- the reaction CH2CH(CH2)O* → CH2CHCH2* + O* on Mo(111): optB88-vdW//rev-vdW-DF2 (remark: the same calculation in rev-vdW-DF2 missed its lab check) E_a from the adsorbed reactant 0.31 eV
- RuO3(OH)* dissociation into RuO3* and OH* on Ru(10-15): r2SCAN+rVV10//rev-vdW-DF2 (remark: the same calculation in rev-vdW-DF2 missed its lab check) E_a from the adsorbed reactant 0.30 eV